Calculated properties

bare Rh(111) slab, surface Rh atom (bonded to 9 Rh, and to Ga of the adsorbate; level with the adsorbate-free surface's top heavy atom) beside intact adsorbed GaCl3, coverage 1.01 per nm² by r2SCAN+rVV10 (remark: at best metastable, as a reacted form is lower) => shortest Rh-Rh bond distance 2.65 Å, longest Rh-Rh bond distance 2.73 Å, length of the Rh-Ga bond to the adsorbed species 2.38 Å
SiH3N(CH3)2* → SiH2N(CH3)2* + H* on Ni/Si-terminated NiSi(111) with 0.6 iPr-dad per nm², 1.54 nm² cell, iPr-dad: 1,4-diisopropyl-1,4-diazabutadiene by r2SCAN+rVV10//rev-vdW-DF2 (remark: the same calculation in rev-vdW-DF2 missed its lab check on clean surfaces' barriers) => transition-state energy referenced to the vapour-phase reactant -1.48 eV
O vacancy near the interface of SiO2 on Si3N4 (model 2), 3.2 Å into the amorphous SiO2 from interface 1, at a site bonded to 2 Si by HISS (remark: one site in one model; shallow levels aren't counted) => q(EF = E_VBM), a-Si3N4 2 e, q at EF = E_CBM of amorphous Si3N4 -1 e
amorphous 1:4:1 indium-gallium-zinc oxide, O atom (bonded to 1 In, 2 Ga and 1 Zn; to 1 In and 2 Ga without the defect; 2.96 Å from the defect) at an O vacancy holding one H (charge +1; as H on metal; the missing O was bonded to 2 Ga and 1 Zn; nearest metals Zn at 1.6 Å, Ga at 1.7 Å, Ga at 3.1 Å, Ga at 3.1 Å and Ga at 3.3 Å) by LAK on r2SCAN geometries (remark: such values missed their lab check; a learned potential made the glass) => nuclear quadrupole coupling constant C_Q of ¹⁷O 4.34 MHz
clean (10-10) surface of AlN, Ti atom (in C6H18N3Ti; bonded to 3 N, and to 2 N of the surface) of the adsorbed product of the step Ti(NMe2)4 → Ti(NMe2)3* + NMe2*, coverage 1.08 per nm² by HSE06 ΔSCF on r2SCAN+rVV10 geometries (remark: its lab check passed, but had no case like this; its calibration, in a metal, may not carry over; the product may have lower forms; less sure, as electrons probably drifted into a level that the hole pulls down; less sure for a transition metal in a compound) => Ti 2p3/2 BE (vs. E_vac of the adsorbate-free surface, one-point calibration to experiment) 461.45 eV
aqueous equilibrium [Ce(H2O)9]⁴⁺ + Br⁻ ⇌ [CeBr(H2O)8]³⁺ + H2O by ωB97M-V/SMD//B3LYP-D4 with 12 explicit outer waters (remark: this method missed its lab check; the method's mean absolute error on like measurements is 2.5 log units) => log K for binding at 25 °C -4.7, standard Gibbs energy of reaction (ΔrG°) at 25 °C 26.9 kJ/mol
reaction SiH(CH3)3* → SiH(CH3)2* + CH3* on Ir(111) precovered with 1.9 hfac per nm², 1.61 nm² cell, hfac: hexafluoroacetylacetonate by r2SCAN+rVV10//rev-vdW-DF2 (remark: the same calculation in rev-vdW-DF2 missed its lab check on clean surfaces' barriers; the barrier may be too high, as the path starts above the reactants' lowest state; further bonds break past the saddle) => activation energy from the adsorbed reactant 2.28 eV, transition-state energy referenced to the vapour-phase reactant 1.13 eV
β-Ga2O3 [C2/m], interstitial C, charge +1, spin 1/2, about C1 symmetry, nucleus: Ga with 6 O at 1.93 to 2.08 Å, 3.2 Å from the atom with the most spin by DD-PBE0 on HSE06 geometries (remark: this charge is never the stable one; the isotropic part lacks core polarization) => A_iso(⁶⁹Ga) 133 MHz, ⁶⁹Ga anisotropic hyperfine parameter b (A∥ = a + 2b) 4.73 MHz
Ge(100)-(2×1) surface with one OH and one H per dimer (all OH on the same side of the dimer row), etch step (*Ge)2(*GeH)Ge(OH) + HF(g) → (*Ge)2(*GeH)GeF + H2O(g) (HF replacing OH), at the Ge that starts bonded to O at 1.80, Ge at 2.44, Ge at 2.45 and Ge at 2.52 Å, whose 1.80 Å bond breaks, 1.28 nm² cell by r2SCAN+rVV10 (remark: not checked against measurements) => reactant adsorption energy (negative if bound) -0.82 eV, reaction energy from separated reactants to separated products -0.27 eV, relative energy of the adsorbed product state (separated reactants = 0) -0.87 eV, energy required to desorb the volatile reaction product 0.60 eV
rutile TiO2 [P42/mnm], vanadium on the Ti site, charge -1, spin 1, about D2h symmetry, nucleus: O with 2 Ti at 1.91 to 1.93 Å and 1 V at 2.00 Å, 2.0 Å from the atom with the most spin, mean of 2 alike by r2SCAN on HSE06 geometries (remark: in a test radical the isotropic part was over 25% off the all-electron value) => Fermi contact hyperfine coupling a_iso of ¹⁷O 1.91 MHz, axial component of the ¹⁷O hyperfine tensor, (A∥ − A_iso)/2 1.16 MHz
Si(100)-(2×1):H with one H per dimer atom, etch step (*Si)2(*SiH)SiF + HF(g) + H2O(g) → (*Si)2SiF2 + *SiH2 + H2O(g) (HF breaking the Si-Si dimer bond, with H2O as the proton's relay; doped with P; P in place of a subsurface Si, two bonds from the site), 1.18 nm² cell by RPBE//r2SCAN+rVV10 (remark: not checked against measurements; a state is metallic, and so sensitive to the k-mesh) => E(slab with both reactants co-adsorbed) − E(slab) − ΣE(isolated molecules) -0.27 eV
amorphous In-Zn oxide (In:Zn = 1:3), O atom (of a hydroxyl; neighbours Zn at 1.94 Å (which has 4 O), In at 2.07 Å (6 O); H at 1.001 Å; 1.0 Å from the defect) at interstitial H (charge +1; as a hydroxyl; nearest metals Zn at 2.4 Å, Zn at 2.5 Å, In at 2.6 Å, In at 2.9 Å and Zn at 2.9 Å), 1 eV broadening, energy scale calibrated to ZnO's measured peak by LAK with a full core hole on r2SCAN geometries (remark: such values missed their lab check; a learned potential made the glass; includes a lasting rearrangement of the glass) => onset energy of the oxygen K-edge NEXAFS spectrum at the 0.25 Mb level 533.28 eV, centre of gravity of the oxygen K-edge X-ray absorption spectrum over 528–548 eV 539.61 eV, position of the 1st of 2 absorption peaks at the O K edge 536.9 eV, O K-edge XAS peak position (peak 2 of 2) 539.0 eV
α-cristobalite SiO2(101) with 4.9 single silanols per nm², Sb atom (in C4H9O2Sb; bonded to 2 O, and to O of the surface) of the adsorbed product of the step O-Sb(OEt)2* + H → O-Sb(OEt)(OCHMe)* + H2 (earlier: Sb(OEt)3 binds at O-H and loses OEt as EtOH), coverage 0.61 per nm² by r2SCAN ΔSCF on r2SCAN+rVV10 geometries (remark: its lab check passed, but had no case like this; its calibration, in a metal, may not carry over; the product may have lower forms; less sure, as electrons probably drifted into a level that the hole pulls down) => Sb 3d5/2 BE (vs. E_vac of the adsorbate-free surface, one-point calibration to experiment) 536.05 eV
ethylenediamine-assisted hydrolysis of the Si–C bond in the low-k organosilicate cluster model Si(OH)2F–CH3 in aqueous solution, 3 further explicit waters, etchant at 1 mol/L, associative path by ωB97M-V/SMD//B3LYP-D4 (remark: this method missed its lab check; the change with temperature is unreliable) => Δ‡G at 80 °C (greatest increase from the reactants or any preceding local minimum) 143.0 kJ/mol, per-bond log10 TST rate (rate in s⁻¹) for 1 M etchant at T = 80 °C -8.3
amorphous gallium zinc oxide with an atomic Ga:Zn ratio of 1:2, Zn atom (with a share of the trapped electrons; neighbours O at 1.94, 2.02 and 2.20 Å; nearest metal Ga at 2.60 Å; 1.49 Å from the defect) at an O vacancy (charge 0; the missing O was bonded to 1 Ga and 3 Zn; nearest metals Zn at 1.5 Å, Ga at 1.7 Å, Zn at 2.2 Å, Zn at 2.2 Å and Zn at 3.3 Å) by r²SCAN (remark: a learned potential made the glass) => change in s-orbital occupation in the atomic sphere relative to the same atom in the defect-free structure 0.04
RhSi [P213], B20 structure, in tension along [111], other stresses relaxed by GGA-PBEsol => true stress at 1% tensile strain 2.62 GPa, true stress at 2.5% tensile strain 6.22 GPa, true stress at 5% tensile strain 11.3 GPa, true stress at 7.5% tensile strain 15.4 GPa, true stress at 10% tensile strain 18.1 GPa, true stress at 12.5% tensile strain 19.7 GPa
4H-SiC, Sc-C pair (Sc_{Si}–C_{i}), on the quasi-cubic site of Si, net spin 0 μB at charge +3 and 1 μB at charge +2 by DD-r2SCAN (remark: the same atoms are lower as another defect; one charge is never the lowest (negative U); an unsure charge correction; such barriers missed their lab check, and real ones can be far lower) => height of the crossing point above the initial-state minimum in the configuration coordinate diagram, hole capture at q = +2 0.01 eV, Eb (Marcus), hole capture, q = +2 0.01 eV
unsaturated bond on a Ga atom bonded to three N atoms, close to the interface of SiO2 on the polar faces of GaN, 0.7 Å into the GaN from interface 1, the Ga face, (0001), of GaN against SiO2, total charge 0, reaction: among the atoms of Ga-F + H2O, a step that breaks Ga-O, Ga-F and O-H and forms Ga-O, Ga-O and F-H by r²SCAN (remark: one path at one site in one model; a more direct path may be much lower; an end point may not be fully relaxed; may include a change elsewhere in the stack; the path dips below its end; not checked against measurements) => back-reaction barrier, Eb,rev 0.07 eV
Ru(0001), with a quarter layer of O in hcp hollows (2×2), C atom (in CH3; bonded to 3 H, and to Ru of the surface) of the adsorbed product of the step InMe3 → InMe2* + Me*, coverage 0.99 per nm² by RPBE ΔSCF on r2SCAN+rVV10 geometries (remark: not checked against measurements; the product may have lower forms) => EB(C 1s) + Φ(adsorbate-free surface) − EB(C 1s, C bonded to 3 H and In in gas-phase InMe3) -1.07 eV
amorphous In-Ga-Zn oxide (In:Ga:Zn = 2:1:1), In atom (bonded to 4 O and 1 H; to 6 O without the defect; 2.07 Å from the defect) at an O vacancy holding two H (charge +2; as one H on metal and a hydroxyl; the missing O was bonded to 1 In, 2 Ga and 1 Zn; nearest metals Ga at 1.7 Å, Zn at 2.0 Å, In at 2.2 Å, Ga at 2.9 Å and In at 3.8 Å) by r²SCAN (remark: such values missed their lab check, which had only other elements; a learned potential made the glass) => quadrupole coupling constant C_Q of ¹¹⁵In 198 MHz, asymmetry parameter of the nuclear quadrupole interaction 0.58
one N atom on an unsupported monolayer of h-BN perforated by a six-atom, one-ring pore with 6 singly H-capped rim atoms by HSE06-D3(BJ) on r2SCAN+rVV10 geometries (remark: barely checked against measurements; a lower state that displaces an atom of the sheet isn't counted) => binding energy Eb at the lowest-energy site (with respect to the isolated atom, positive for binding) 0.73 eV, formation energy at the deepest site with ½ N2 as reference 4.14 eV, deepest-site energy referenced to an adatom on the defect-free sheet -0.53 eV
the reaction SiH3Cl* → SiH3* + Cl* on Si-terminated NiSi2(111) precovered with 9.5 Cl per nm², 1.15 nm² cell by rev-vdW-DF2 (remark: the surface itself rearranges; the layer rearranges into a higher form than its reference, and a lower one may exist) => Si-Cl separation at the saddle point for the dissociating bond 2.38 Å, modulus of the imaginary harmonic frequency of the transition structure on a rigid slab 216 cm-1, Bader charge on the adsorbate in the transition state (net) -0.12 e, zero-point energy correction to the forward activation energy -0.01 eV
cyclic surface species cyclo[CH2CH2CH2CH2CH2CH2] on the mixed aluminum/ruthenium-terminated RuAl(110) face by RPBE//rev-vdW-DF2 (remark: the same calculation in rev-vdW-DF2 missed its lab check) => adsorption energy, with more negative values meaning stronger binding 0.21 eV, formation energy relative to CH4(g) and H2(g) 4.93 eV
bare Cu(110), ordered monolayer of the phosphonic acid C10H6F17O3P (R-PO(OH)2 → RPO3H* + ½ H2, R = 1H,1H,2H,2H-perfluorodecyl) by optB88-vdW on rev-vdW-DF2 geometries (remark: not checked against measurements; a thicker slab binds a little more weakly; a small difference, which magnifies errors) => differential reaction energy per molecule from 2.79 to 3.19 molecules/nm² (negative = favorable) -3.5 eV, differential reaction energy per molecule from 3.19 to 3.72 molecules/nm² (negative = favorable) -3.7 eV